Calculated properties

Q: What does r2SCAN meta-GGA give for tetragonal FePd4In5 (P4/mmm) (remark: doubtful: it includes the strain energy of another functional's geometry)?
A: The formation energy from the elements is -0.37 eV/atom.

Q: What does DFT (PBEsol) give for monoclinic Na2Li2RhO4 (C2/m)?
A: The formation energy from the elements is -1.48 eV/atom.